Computed values

Compound, Space group, Case, Method, Remark, Total magnetic moment per cell [μB], Largest atomic spin magnetic moment [μB]
kesterite Cu2ZnGeS4, I-4, "Cd substituting for Ge, 1 in 4", r2SCAN+D3(BJ), "doubtful: the moment doesn't fit the electron count, so bands are partly filled on this k-mesh", 0.592, 0.043
La2 O6 Ru1 Sr1, R-3, "Cl substituting for O (Cl_O), 1 out of 24", optB88-vdW, -, 7, 1.384
Ba4 O9 Ta2, P63/m, "Pb substituting for Ta (Pb_Ta), 1 out of 4", DFT-PBEsol, -, 0.999, 0.156
L12 MnNi3, Pm-3m, "Mo substituting for Ni, 8.33% Mo", DFT-r2SCAN, doubtful, 19.06, 3.500
Br6 Ca1 In2 Pb1, R3, "neutral In-site vacancy (V_In) (site 2 of 2), 30-site supercell", mTASK, -, 1, 0.425
Ba4IrO6, R-3c, "In substituting for Ir, 1 in 4", DFT-r2SCAN, -, 4, 0.686
AgCuAsO4, I-4, "neutral Ag-on-Cu antisite, 28-atom cell", BEEF-vdW, "doubtful: the moment doesn't fit the electron count, so bands are partly filled on this k-mesh", 3.78, 0.572
Cd2 Cs1 K1 Sb2, P-3m1, "In substituting for Cd (In_Cd), 1 out of 8", DFT-r2SCAN, "doubtful: the moment doesn't fit the electron count, so bands are partly filled on this k-mesh", 0.556, 0.110